Calculations on O at the Σ13 (510)[001] symmetric tilt grain boundary in bcc Mo (one solute atom per 0.76 nm²) with RPBE (remark: the same calculation in r2SCAN missed its lab check) yield a segregation energy from an interstitial site in bulk Mo (negative if bound) (most stable site) of -2.42 eV.